Relaxed structures from a DFT study of interstitial C near the interface of nitrided SiO2 on the polar faces of 4H-SiC

They can include metastable forms and reference structures, such as a clean host or a free molecule. Learned potentials proposed many of the starting structures, and made any amorphous part.

A periodic cell (C84H3N13O62Si122, charge +1, net moment 1 μB), relaxed in r2SCAN:
284
Lattice="11.0972 0 0 -0.4268 11.089 0 -0.4669 -0.38 26.8402" pbc="T T T"
C 7.958 0.709 0.552
C 2.017 2.076 0.704
C 8.768 5.367 0.724
C 6.343 6.541 0.744
C 3.296 7.297 0.686
C 0.32 8.06 0.663
C 10.148 2.82 0.776
N 4.949 1.339 0.927
C 1.234 5.065 0.852
N 9.447 6.392 0.892
N 8.36 8.918 0.889
N 5.394 9.58 0.876
N 2.464 10.282 0.94
N 10.564 10.964 0.891
N 6.958 3.453 0.963
N 4.189 4.285 0.965
Si 9.736 1.071 1.307
Si 5.017 7.872 1.288
Si 2.043 8.603 1.318
Si 10.074 9.321 1.302
Si 7.073 10.075 1.271
Si 1.585 0.343 1.359
Si 6.59 1.807 1.373
Si 3.738 2.588 1.362
Si 0.754 3.326 1.425
Si 8.638 3.729 1.422
Si 5.835 4.755 1.429
Si 2.969 5.517 1.427
Si 7.963 7.308 1.438
Si 4.12 10.754 1.381
Si 0.082 6.404 1.487
C 1.575 0.382 3.244
C 9.676 1.117 3.211
C 4.991 7.772 3.2
C 1.994 8.502 3.219
C 10.125 9.243 3.207
C 7.114 10.033 3.2
C 6.687 1.825 3.26
C 3.705 2.591 3.255
C 0.741 3.332 3.28
C 8.813 4.062 3.251
C 5.853 4.821 3.286
C 2.882 5.565 3.29
C -0.12 6.296 3.299
C 7.983 7.071 3.269
C 4.133 10.727 3.265
Si 6.258 0.125 3.914
Si 3.282 0.869 3.901
Si 0.294 1.6 3.886
Si 8.388 2.315 3.903
Si 5.418 3.081 3.904
Si 2.45 3.829 3.914
Si 10.542 4.551 3.887
Si 7.546 5.324 3.891
Si 4.584 6.061 3.906
Si 1.606 6.794 3.92
Si 9.693 7.552 3.908
Si 6.685 8.306 3.88
Si 3.706 9.005 3.878
Si 0.724 9.743 3.876
Si 8.828 10.48 3.86
C 6.268 0.131 5.8
C 3.286 0.873 5.789
C 0.295 1.605 5.772
C 8.406 2.346 5.781
C 5.427 3.091 5.787
C 2.442 3.833 5.791
C 10.539 4.569 5.769
C 7.558 5.323 5.774
C 4.579 6.06 5.788
C 1.585 6.79 5.796
C 9.687 7.536 5.784
C 6.692 8.279 5.774
C 3.707 8.999 5.778
C 0.725 9.736 5.77
C 8.831 10.475 5.758
Si 1.577 0.37 6.403
Si 9.688 1.106 6.399
Si 6.698 1.856 6.426
Si 3.722 2.599 6.416
Si 0.729 3.335 6.401
Si 8.829 4.084 6.399
Si 5.852 4.822 6.418
Si 2.875 5.559 6.418
Si -0.133 6.3 6.407
Si 7.978 7.045 6.416
Si 4.99 7.78 6.426
Si 2.004 8.513 6.43
Si 10.116 9.257 6.416
Si 7.125 9.995 6.421
Si 4.133 10.726 6.426
C 1.58 0.365 8.279
C 9.686 1.103 8.272
C 6.703 1.862 8.308
C 3.73 2.604 8.289
C 0.731 3.338 8.279
C 8.825 4.089 8.269
C 5.849 4.821 8.303
C 2.876 5.562 8.291
C -0.136 6.306 8.279
C 7.98 7.042 8.305
C 4.99 7.776 8.311
C 2.002 8.51 8.321
C 10.117 9.258 8.304
C 7.125 9.992 8.306
C 4.134 10.726 8.315
Si -0.119 -0.106 8.939
Si 7.984 0.628 8.941
Si 4.993 1.366 8.946
Si 2.03 2.08 8.89
Si 10.091 2.838 8.868
Si 7.13 3.593 8.938
Si 1.162 5.094 8.892
Si 9.266 5.803 8.934
Si 6.271 6.546 8.947
Si 8.41 8.77 8.945
Si 4.144 4.327 8.95
Si 3.286 7.279 8.962
Si 0.289 8.02 8.955
Si 5.417 9.494 8.954
Si 2.425 10.236 8.962
C 2.042 2.07 10.749
C 10.085 2.837 10.715
C -0.111 -0.097 10.841
C 7.987 0.634 10.834
C 4.991 1.367 10.837
C 7.138 3.598 10.83
C 1.164 5.107 10.751
C 9.271 5.801 10.833
C 6.275 6.545 10.84
C 8.413 8.778 10.835
C 4.147 4.329 10.856
C 3.278 7.271 10.865
C 0.278 8.017 10.86
C 5.412 9.485 10.85
C 2.421 10.23 10.869
Si 0.73 3.336 11.159
Si 9.708 1.145 11.444
Si 6.698 1.874 11.449
Si 8.865 4.065 11.445
Si 7.989 7.048 11.445
Si 1.588 0.396 11.51
Si 3.703 2.602 11.469
Si 5.865 4.823 11.486
Si 2.844 5.541 11.497
Si -0.122 6.276 11.495
Si 4.985 7.752 11.501
Si 1.983 8.496 11.495
Si 10.117 9.281 11.484
Si 7.118 9.999 11.463
Si 4.138 10.727 11.471
C 0.734 3.33 12.883
C 9.725 1.173 13.34
C 6.684 1.886 13.317
C 7.999 7.059 13.308
C 7.11 10.01 13.349
C 3.688 2.613 13.377
C 8.901 4.052 13.363
C 5.904 4.833 13.399
C 2.825 5.505 13.434
C -0.127 6.255 13.449
C 4.968 7.724 13.421
C 1.968 8.488 13.378
C 10.112 9.314 13.392
C 4.137 10.715 13.36
C 1.592 0.419 13.499
Si 0.358 1.841 13.909
Si 8.406 2.36 13.935
Si 2.213 3.737 13.899
Si -0.374 4.385 13.911
Si 7.663 5.332 13.934
Si 3.684 8.986 13.938
Si 6.256 0.162 13.957
Si 3.334 0.89 14.017
Si 5.423 3.13 14
Si 9.677 7.585 13.967
Si 6.699 8.265 13.981
Si 8.805 10.555 13.955
Si 4.553 5.965 14.065
Si 1.569 6.736 14.091
Si 0.718 9.746 14.08
C 0.735 3.301 15.205
O 7.954 5.455 15.549
H 6.71 8.257 15.462
O 3.64 0.972 15.642
O 8.391 2.193 15.575
O 3.49 8.949 15.561
O 8.557 10.74 15.59
N 6.304 0.412 15.702
O 4.556 5.685 15.706
N 9.506 7.779 15.679
N 5.378 3.108 15.761
N 0.737 9.434 15.828
N 1.639 6.803 15.87
Si 7.927 0.756 16.206
Si 5.059 1.468 16.305
H 0.72 3.275 16.294
Si 2.137 8.447 16.305
Si 8.993 6.321 16.442
Si 5.016 4.501 16.744
O 10.367 5.447 16.705
Si -0.62 8.78 16.71
Si 0.619 6.26 17.183
O 6.128 5.176 17.728
O 0.037 7.688 17.733
O 7.925 0.869 17.786
O 3.919 3.936 17.842
O 8.238 6.766 17.77
O 2.597 8.439 17.833
O 9.759 9.693 17.839
O 4.908 1.52 17.923
Si 6.885 6.35 18.537
O 1.173 5.66 18.608
O 5.974 7.682 18.703
O 0.292 0.647 18.84
Si 4.002 2.597 18.764
O 2.522 1.998 18.998
Si 10.016 10.47 19.228
Si 7.633 0.389 19.291
O 6.036 10.348 19.346
Si 2.481 8.86 19.372
O 2.089 10.428 19.405
Si 1.729 0.744 19.59
O 9.012 -0.241 19.811
Si 5.547 8.841 19.752
O 7.445 5.816 19.953
Si 0.697 6.38 20.022
O 3.959 8.774 20.008
O 10.157 6.226 20.119
O 1.447 7.837 20.105
O 7.431 1.741 20.153
O 4.645 2.821 20.225
O -0.376 9.8 20.569
Si 8.822 5.532 20.754
O 8.949 3.906 20.882
O 1.409 0.863 21.192
O 6.237 8.45 21.158
Si 7.943 2.718 21.35
O 1.203 5.645 21.387
Si 5.155 2.614 21.737
Si 0.206 10.664 21.835
O 6.571 3.384 21.922
O 5.449 1.065 22.145
O 8.607 6.161 22.225
O 7.581 10.448 22.181
O 8.679 1.851 22.515
Si 6.604 9.215 22.514
O 10.525 0.022 22.795
O 4.027 3.113 22.77
O 1.258 9.893 22.805
Si 8.976 0.337 23.01
Si 1.323 5.768 22.983
O 5.305 9.807 23.269
O 2.341 6.936 23.442
Si 5.273 0.239 23.523
O 1.884 4.375 23.547
Si 7.763 6.636 23.491
O 7.349 8.183 23.47
O 6.442 5.715 23.682
O -0.07 6.06 23.751
O 3.712 0.233 23.861
Si 3.23 3.662 24.044
Si 2.032 10.363 24.152
O 8.626 0.043 24.589
O 4.597 7.326 24.672
O 6.122 0.88 24.776
O 4.242 4.681 24.798
Si 5.318 5.88 24.816
O 8.68 6.573 24.812
Si 2.999 7.538 24.778
O 2.572 9.069 24.943
O 1.501 0.147 25.119
O 2.677 2.545 25.083
Si 10.16 6.063 25.1
O -0.033 2.219 25.18
O 8.245 2.395 25.367
Si 7.577 0.88 25.509
O 9.93 4.498 25.571
Si 1.434 1.671 25.662
Si 9.732 2.899 25.814
O 2.552 6.705 26.114
O -0.233 7.161 26.123
O 6.154 5.919 26.207
H 0.829 4.706 26.603

A periodic cell (C84H3N13O62Si122, charge +1, net moment 1 μB), relaxed in r2SCAN:
284
Lattice="11.0972 0 0 -0.4268 11.089 0 -0.4669 -0.38 26.8402" pbc="T T T"
C 7.992 0.673 0.544
C 2.036 2.051 0.705
C 3.3 7.267 0.689
C 0.212 7.932 0.677
C 10.133 2.926 0.799
C 6.36 6.495 0.754
N 5.013 1.35 0.927
C 1.225 5.042 0.857
N 8.381 8.758 0.893
N 5.418 9.535 0.864
N 2.459 10.233 0.936
N 10.55 10.954 0.893
N 7.099 3.565 1.04
N 4.211 4.268 0.971
N 9.266 5.808 1.044
Si 9.735 1.117 1.306
Si 5.035 7.83 1.278
Si 2.002 8.536 1.323
Si 10.058 9.274 1.298
Si 7.112 9.987 1.258
Si 1.585 0.311 1.35
Si 6.686 1.854 1.365
Si 3.765 2.565 1.361
Si 0.771 3.317 1.423
Si 2.951 5.497 1.425
Si 8.076 7.06 1.423
Si 4.145 10.733 1.361
Si 8.791 4.109 1.451
Si 5.846 4.73 1.471
Si -0.133 6.237 1.469
C 1.586 0.363 3.241
C 9.691 1.116 3.211
C 5 7.755 3.194
C 1.999 8.479 3.221
C 10.133 9.222 3.208
C 7.137 10.009 3.186
C 4.15 10.713 3.247
C 6.717 1.831 3.254
C 3.722 2.574 3.255
C 0.755 3.318 3.289
C 8.842 4.069 3.313
C 5.864 4.814 3.319
C 2.891 5.546 3.291
C -0.109 6.271 3.319
C 7.984 7.037 3.288
Si 8.845 10.47 3.846
Si 6.282 0.115 3.884
Si 3.294 0.85 3.888
Si 0.308 1.588 3.881
Si 8.416 2.33 3.895
Si 5.432 3.063 3.905
Si 2.461 3.811 3.912
Si 10.561 4.544 3.926
Si 7.57 5.309 3.933
Si 4.586 6.051 3.911
Si 1.602 6.772 3.908
Si 9.704 7.524 3.907
Si 6.703 8.283 3.865
Si 3.716 8.988 3.861
Si 0.731 9.724 3.869
C 6.283 0.12 5.782
C 3.298 0.857 5.782
C 0.308 1.591 5.773
C 8.42 2.334 5.785
C 5.44 3.078 5.789
C 2.456 3.819 5.793
C 10.558 4.554 5.802
C 7.566 5.309 5.808
C 4.587 6.048 5.794
C 1.596 6.776 5.795
C 9.695 7.521 5.791
C 6.702 8.266 5.77
C 3.718 8.987 5.769
C 0.735 9.721 5.767
C 8.844 10.464 5.751
Si 1.589 0.355 6.394
Si 9.699 1.093 6.392
Si 6.715 1.842 6.416
Si 3.733 2.584 6.409
Si 0.745 3.318 6.406
Si 8.844 4.066 6.408
Si 5.859 4.808 6.423
Si 2.883 5.547 6.414
Si -0.118 6.288 6.41
Si 7.987 7.036 6.419
Si 5.001 7.77 6.418
Si 2.015 8.499 6.419
Si 10.126 9.244 6.408
Si 7.137 9.983 6.406
Si 4.147 10.713 6.41
C 1.591 0.353 8.274
C 9.697 1.093 8.27
C 6.713 1.85 8.304
C 3.74 2.591 8.286
C 0.743 3.325 8.285
C 8.835 4.077 8.279
C 5.855 4.81 8.308
C 2.884 5.551 8.291
C -0.126 6.298 8.285
C 7.988 7.034 8.309
C 4.999 7.766 8.307
C 2.012 8.5 8.316
C 10.126 9.249 8.301
C 7.134 9.983 8.298
C 4.146 10.715 8.306
Si -0.109 -0.118 8.933
Si 7.994 0.616 8.934
Si 5.005 1.354 8.938
Si 2.042 2.066 8.887
Si 10.102 2.824 8.867
Si 7.139 3.581 8.936
Si 4.152 4.315 8.947
Si 1.172 5.083 8.89
Si 9.275 5.793 8.933
Si 6.28 6.535 8.944
Si 8.42 8.761 8.94
Si 5.428 9.483 8.946
Si 3.295 7.268 8.956
Si 0.299 8.011 8.951
Si 2.437 10.224 8.953
C 2.05 2.061 10.746
C 10.091 2.828 10.715
C 1.17 5.1 10.75
C -0.104 -0.104 10.837
C 7.993 0.626 10.829
C 4.997 1.359 10.831
C 7.144 3.59 10.828
C 9.277 5.794 10.833
C 6.28 6.538 10.837
C 8.42 8.772 10.832
C 5.419 9.477 10.844
C 4.152 4.321 10.853
C 3.285 7.264 10.86
C 0.284 8.011 10.858
C 2.429 10.223 10.862
Si 0.736 3.328 11.155
Si 9.713 1.137 11.441
Si 6.704 1.867 11.444
Si 8.87 4.059 11.442
Si 7.994 7.042 11.441
Si 1.593 0.389 11.505
Si 3.709 2.595 11.465
Si 5.87 4.816 11.481
Si 2.849 5.535 11.492
Si -0.117 6.271 11.493
Si 4.99 7.746 11.496
Si 1.988 8.491 11.49
Si 10.122 9.276 11.48
Si 7.124 9.993 11.46
Si 4.144 10.721 11.465
C 0.739 3.324 12.879
C 9.73 1.166 13.337
C 6.689 1.88 13.31
C 8.003 7.054 13.303
C 7.115 10.004 13.345
C 3.693 2.607 13.37
C 8.907 4.046 13.358
C 5.909 4.828 13.392
C 2.829 5.499 13.425
C -0.122 6.248 13.443
C 4.973 7.719 13.414
C 1.973 8.482 13.371
C 10.117 9.309 13.387
C 4.142 10.709 13.352
C 1.596 0.412 13.491
Si 0.362 1.835 13.905
Si 8.41 2.356 13.93
Si 2.218 3.733 13.896
Si -0.369 4.38 13.909
Si 7.667 5.327 13.929
Si 3.689 8.981 13.932
Si 6.26 0.156 13.951
Si 3.338 0.884 14.008
Si 5.427 3.125 13.993
Si 9.681 7.58 13.96
Si 6.703 8.259 13.978
Si 8.807 10.551 13.955
Si 4.556 5.961 14.055
Si 1.573 6.732 14.084
Si 0.722 9.741 14.075
C 0.741 3.296 15.2
O 7.956 5.45 15.542
H 6.713 8.251 15.458
O 3.641 0.966 15.631
O 8.393 2.195 15.568
O 3.494 8.946 15.554
O 8.556 10.743 15.589
N 6.306 0.408 15.692
O 4.55 5.68 15.693
N 9.509 7.776 15.669
N 5.38 3.103 15.751
N 0.742 9.43 15.82
N 1.643 6.8 15.858
Si 7.926 0.761 16.203
Si 5.06 1.462 16.293
H 0.727 3.27 16.29
Si 2.142 8.442 16.298
Si 8.99 6.321 16.434
Si 5.013 4.498 16.731
O 10.365 5.447 16.695
Si -0.618 8.777 16.699
Si 0.621 6.256 17.169
O 6.119 5.186 17.708
O 0.041 7.686 17.719
O 7.909 0.896 17.78
O 3.915 3.931 17.823
O 8.223 6.78 17.75
O 2.605 8.431 17.823
O 9.752 9.685 17.821
O 4.903 1.51 17.906
Si 6.865 6.369 18.513
O 1.182 5.659 18.589
Si 3.993 2.587 18.739
O 5.954 7.701 18.675
O 0.281 0.65 18.803
O 2.508 1.999 18.956
Si 10.005 10.476 19.203
Si 7.619 0.407 19.285
O 6.02 10.367 19.324
Si 2.474 8.864 19.359
O 2.077 10.431 19.372
Si 1.716 0.747 19.555
Si 5.537 8.858 19.732
O 9.002 -0.231 19.779
O 7.417 5.834 19.928
O 10.137 6.221 20.041
Si 0.679 6.388 19.991
O 3.95 8.787 20.003
O 1.435 7.843 20.084
O 7.415 1.752 20.157
O 4.643 2.793 20.194
O -0.385 9.81 20.543
Si 8.807 5.552 20.708
O 8.901 3.929 20.871
O 6.248 8.472 21.129
O 1.4 0.876 21.154
Si 7.904 2.74 21.356
O 1.15 5.66 21.366
Si 5.11 2.59 21.72
Si 0.191 10.684 21.806
O 6.515 3.38 21.929
O 7.538 10.539 22.112
O 5.417 1.055 22.156
O 8.632 6.223 22.161
O 8.663 1.898 22.522
Si 6.62 9.27 22.466
O 10.503 0.054 22.747
O 3.909 3.061 22.683
O 1.242 9.918 22.778
Si 8.957 0.372 22.982
Si 1.236 5.765 22.966
O 5.312 9.8 23.248
O 6.351 5.907 23.449
Si 7.763 6.718 23.397
O 2.295 6.891 23.443
O 7.452 8.288 23.405
Si 5.269 0.223 23.537
O 1.753 4.335 23.49
O -0.143 6.112 23.719
O 3.713 0.191 23.898
Si 3.125 3.648 23.948
Si 1.995 10.362 24.146
O 8.613 0.003 24.544
O 4.155 4.745 24.567
Si 5.214 5.95 24.574
O 4.53 7.409 24.619
O 6.128 0.854 24.783
O 8.598 6.557 24.76
Si 2.918 7.532 24.776
O 2.45 9.044 24.947
O 1.476 0.16 25.102
O 2.648 2.567 25.057
Si 10.082 6.052 25.077
O -0.052 2.2 25.207
O 8.266 2.338 25.362
Si 7.597 0.84 25.502
O 9.93 4.483 25.479
Si 1.422 1.676 25.665
Si 9.717 2.914 25.819
O 6.979 4.805 25.927
O 2.557 6.669 26.113
O -0.313 7.133 26.108
C 6.143 5.652 26.194
H 0.794 4.675 26.606

A periodic cell (C84H3N13O62Si122, charge +2), relaxed in r2SCAN:
284
Lattice="11.0972 0 0 -0.4268 11.089 0 -0.4669 -0.38 26.8402" pbc="T T T"
C 7.979 0.697 0.555
C 2.024 2.06 0.703
C 3.31 7.277 0.717
C 0.186 7.945 0.668
C 10.123 2.941 0.809
N 4.999 1.375 0.928
C 1.218 5.061 0.863
C 6.329 6.619 0.878
N 8.378 8.793 0.904
N 5.401 9.566 0.892
N 2.446 10.251 0.94
N 10.541 10.98 0.903
N 7.084 3.611 0.988
N 4.193 4.284 0.972
N 9.231 5.836 1.011
Si 9.724 1.138 1.329
Si 1.982 8.559 1.327
Si 10.064 9.311 1.314
Si 7.104 10.026 1.291
Si 1.573 0.331 1.371
Si 6.676 1.874 1.369
Si 3.738 2.566 1.372
Si 0.762 3.332 1.433
Si 4.945 7.949 1.413
Si 4.119 10.773 1.384
Si 8.788 4.128 1.466
Si 5.796 4.636 1.538
Si 2.93 5.518 1.459
Si -0.144 6.253 1.472
Si 8.161 7.139 1.493
C 9.681 1.139 3.223
C 1.988 8.499 3.224
C 10.125 9.246 3.216
C 7.127 10.037 3.202
C 1.576 0.385 3.253
C 6.707 1.862 3.251
C 3.708 2.599 3.26
C 0.745 3.339 3.294
C 8.829 4.094 3.313
C 5.854 4.851 3.332
C 2.88 5.567 3.308
C -0.122 6.292 3.317
C 7.974 7.068 3.309
C 4.985 7.794 3.255
C 4.136 10.743 3.261
Si 6.271 0.147 3.905
Si 3.279 0.877 3.913
Si 0.298 1.611 3.902
Si 8.407 2.354 3.913
Si 5.416 3.074 3.93
Si 2.446 3.83 3.935
Si 10.552 4.564 3.942
Si 4.563 6.077 3.949
Si 1.587 6.794 3.927
Si 9.709 7.551 3.937
Si 6.699 8.322 3.91
Si 3.688 9.03 3.906
Si 0.722 9.748 3.889
Si 8.84 10.498 3.871
Si 7.57 5.331 3.959
C 6.275 0.144 5.793
C 3.289 0.882 5.795
C 0.3 1.613 5.783
C 8.411 2.357 5.793
C 5.431 3.102 5.8
C 2.447 3.84 5.805
C 10.549 4.575 5.809
C 7.557 5.332 5.818
C 4.578 6.07 5.812
C 1.586 6.798 5.805
C 9.689 7.543 5.805
C 6.696 8.291 5.792
C 3.705 9.014 5.792
C 0.727 9.742 5.777
C 8.836 10.486 5.764
Si 1.58 0.377 6.416
Si 9.692 1.116 6.414
Si 6.709 1.865 6.438
Si 3.723 2.607 6.433
Si 0.735 3.339 6.427
Si 8.836 4.088 6.43
Si 5.852 4.831 6.448
Si 2.871 5.568 6.439
Si -0.126 6.308 6.433
Si 7.981 7.057 6.446
Si 4.992 7.794 6.445
Si 2.002 8.52 6.446
Si 10.119 9.267 6.432
Si 7.13 10.009 6.432
Si 4.139 10.74 6.437
C 1.585 0.371 8.286
C 9.691 1.111 8.282
C 6.708 1.87 8.315
C 3.735 2.61 8.298
C 0.737 3.343 8.296
C 8.83 4.095 8.29
C 5.85 4.828 8.321
C 2.878 5.569 8.305
C -0.132 6.315 8.297
C 7.984 7.051 8.323
C 4.994 7.785 8.321
C 2.006 8.518 8.33
C 10.121 9.267 8.314
C 7.129 10.002 8.312
C 4.141 10.735 8.32
Si 2.035 2.085 8.903
Si 10.096 2.844 8.885
Si 1.164 5.1 8.908
Si -0.115 -0.098 8.952
Si 7.99 0.636 8.953
Si 4.999 1.374 8.956
Si 7.134 3.599 8.955
Si 4.146 4.333 8.965
Si 9.27 5.81 8.953
Si 6.274 6.554 8.964
Si 3.288 7.286 8.975
Si 0.293 8.028 8.97
Si 8.415 8.78 8.959
Si 5.423 9.503 8.965
Si 2.431 10.243 8.97
C 10.089 2.841 10.728
C -0.107 -0.091 10.849
C 7.993 0.639 10.842
C 4.997 1.374 10.842
C 2.047 2.075 10.757
C 7.143 3.604 10.841
C 1.168 5.112 10.762
C 9.275 5.807 10.846
C 8.419 8.785 10.844
C 4.151 4.335 10.863
C 6.279 6.551 10.85
C 3.283 7.277 10.872
C 0.282 8.024 10.87
C 5.419 9.491 10.855
C 2.427 10.237 10.872
Si 0.735 3.341 11.17
Si 1.592 0.401 11.517
Si 9.713 1.15 11.457
Si 6.704 1.879 11.457
Si 3.708 2.607 11.476
Si 8.87 4.07 11.458
Si 5.869 4.828 11.495
Si 2.849 5.546 11.503
Si -0.117 6.282 11.506
Si 7.994 7.054 11.456
Si 4.99 7.758 11.509
Si 1.989 8.504 11.501
Si 10.122 9.287 11.495
Si 7.125 10.005 11.472
Si 4.145 10.733 11.474
C 0.738 3.334 12.892
C 6.691 1.888 13.321
C 8.004 7.063 13.317
C 9.731 1.176 13.353
C 3.693 2.617 13.378
C 8.907 4.056 13.373
C 5.909 4.837 13.403
C 2.831 5.509 13.431
C 4.974 7.728 13.425
C 1.975 8.496 13.379
C 10.118 9.319 13.401
C 7.119 10.012 13.354
C 4.144 10.719 13.356
C 1.595 0.422 13.498
C -0.122 6.26 13.453
Si 0.364 1.845 13.917
Si 8.411 2.364 13.946
Si 2.219 3.742 13.904
Si -0.367 4.389 13.921
Si 7.666 5.335 13.941
Si 3.692 8.992 13.937
Si 6.264 0.162 13.954
Si 3.337 0.892 14.006
Si 5.428 3.131 13.998
Si 9.683 7.589 13.973
Si 6.704 8.268 13.989
Si 8.811 10.559 13.967
Si 4.555 5.968 14.064
Si 1.578 6.744 14.081
Si 0.724 9.751 14.085
C 0.745 3.306 15.213
H 6.714 8.262 15.47
O 3.636 0.965 15.628
O 8.39 2.196 15.585
O 7.953 5.457 15.555
O 3.501 8.961 15.559
O 8.562 10.743 15.604
N 6.311 0.403 15.697
O 4.546 5.677 15.702
N 9.514 7.782 15.685
N 5.381 3.098 15.757
N 0.747 9.438 15.834
N 1.655 6.811 15.852
Si 7.927 0.758 16.213
Si 5.059 1.452 16.282
H 0.732 3.28 16.302
Si 2.151 8.452 16.3
Si 8.995 6.323 16.442
Si 5.006 4.489 16.732
O 10.372 5.449 16.698
Si -0.607 8.776 16.713
Si 0.638 6.254 17.149
O 6.105 5.178 17.721
O 0.06 7.678 17.726
O 7.911 0.879 17.797
O 3.908 3.91 17.822
O 8.225 6.771 17.763
O 2.626 8.434 17.825
O 4.884 1.471 17.892
O 9.767 9.674 17.851
Si 6.864 6.356 18.514
O 1.234 5.651 18.557
Si 3.99 2.556 18.716
O 5.962 7.689 18.709
O 0.279 0.641 18.865
O 2.508 1.99 19.007
Si 10.008 10.457 19.236
Si 7.626 0.39 19.299
Si 2.486 8.854 19.359
O 2.083 10.418 19.397
O 6.024 10.354 19.361
Si 1.723 0.73 19.595
O 9.001 -0.252 19.813
Si 5.539 8.846 19.758
O 7.422 5.81 19.932
O 10.164 6.138 19.944
Si 0.698 6.373 19.942
O 3.953 8.769 20.031
O 4.709 2.74 20.145
O 1.442 7.828 20.078
O 7.422 1.73 20.188
O -0.388 9.78 20.581
Si 8.837 5.535 20.658
O 8.858 3.927 20.948
O 1.425 0.831 21.206
O 6.242 8.46 21.17
O 1.135 5.667 21.348
Si 7.883 2.71 21.399
Si 5.09 2.446 21.666
Si 0.204 10.641 21.839
O 6.459 3.268 22.002
O 5.421 0.919 22.12
O 8.777 6.324 22.073
O 7.555 10.512 22.172
O 3.776 2.817 22.543
Si 6.637 9.243 22.504
O 8.674 1.879 22.556
O 10.526 0.025 22.794
O 1.245 9.854 22.821
Si 1.221 5.717 22.941
Si 8.982 0.358 23.017
O 6.418 5.858 23.095
Si 7.833 6.699 23.282
O 5.345 9.735 23.342
O 1.677 4.239 23.397
O 7.473 8.244 23.439
Si 5.28 0.166 23.546
O 2.352 6.762 23.466
O -0.122 6.108 23.741
Si 3.028 3.481 23.78
O 3.727 0.149 23.918
Si 5.206 5.752 24.093
O 4.156 4.593 24.239
Si 2.031 10.291 24.167
O 4.636 7.177 24.545
O 8.635 0.022 24.59
O 8.538 6.371 24.695
O 6.13 0.86 24.769
Si 3.015 7.436 24.76
O 2.588 8.961 24.912
O 2.603 2.509 25
Si 10.067 6.012 25.07
O 1.514 0.072 25.153
O -0.083 2.108 25.215
O 8.233 2.375 25.381
Si 7.587 0.858 25.507
O 9.977 4.445 25.491
O 6.216 5.224 25.507
Si 1.406 1.609 25.662
Si 9.719 2.883 25.826
O 2.696 6.63 26.141
O -0.378 7.138 26.096
C 6.033 5.787 26.533
H 0.8 4.688 26.613
